formula  case  method  remark  result
RuO2 adsorbed on Ru(0001)  -  rev-vdW-DF2  this method missed its lab check  adsorbate binding energy (negative = attractive) -5.03 eV; formation energy w.r.t. Ru(s) + H₂O(g) + H₂(g) 1.00 eV
Co(tmeda)Cl2 adsorbed on Co(0001)  tmeda: tetramethylethylenediamine  optB88-vdW//rev-vdW-DF2  the same calculation in rev-vdW-DF2 missed its lab check; a bond is so stretched that an adsorbate may be little more than its pieces; some starts fell apart, so it may be short-lived  adsorbate binding energy (negative = attractive) -3.10 eV; formation energy with Co(s), CH₄(g), NH₃(g), HCl(g) and H₂(g) as reference species 1.72 eV
atomic S adsorbed on hydroxylated monoclinic HfO2(-111), with 2.3 terminal OH and 2.3 bridging OH per nm²  coverage of 0.76 nm⁻²  r2SCAN+rVV10  not checked against measurements; a bond of the surface opens  electronic adsorption energy ΔE_ads, exothermic negative -2.26 eV
atomic N adsorbed on Si(100)-(2×1), with one NH2 and one H on each dimer, and every NH2 on the same side of the row  coverage 0.85 per nm²  rev-vdW-DF2//r2SCAN+rVV10  not checked against measurements; the gap nearly closes, so it's sensitive to the cell and method; a bond of the surface opens  electronic adsorption energy ΔE_ads, exothermic negative -5.30 eV; E(adsorbate/surface) − E(surface) − ½E(N₂) -0.14 eV
NMe3 adsorbed on bare α-Al2O3(0001)  coverage 0.73 per nm², intact  ωB97M-V//r2SCAN+rVV10  -  electronic adsorption energy ΔE_ads, exothermic negative -2.34 eV
CoCp(CO)2 adsorbed on bare C54-TiSi2(001)  coverage 0.64 per nm², intact  optB88-vdW  not checked against measurements; the thin slab distorts; the surface is metastable, as it has a lower form; at best metastable, as a reacted form is lower in r2SCAN+rVV10; a bond of the surface opens  electronic adsorption energy ΔE_ads, exothermic negative -3.05 eV
InMe3 adsorbed on GaN(0001), with NH2 on three in four of the top Ga atoms and NH3 on the rest  coverage 0.95 per nm², intact  r2SCAN+rVV10  not checked against measurements; the slab has an unscreened polarization field  electronic adsorption energy ΔE_ads, exothermic negative -0.89 eV
CO₂ adsorbed on the Mo(110) surface precovered with 10.7 × 10^14 CO/cm²  1.12 nm² surface supercell  optB88-vdW//rev-vdW-DF2  the same calculation in rev-vdW-DF2 missed its lab check on clean surfaces  adsorbate binding energy (negative = attractive) -0.19 eV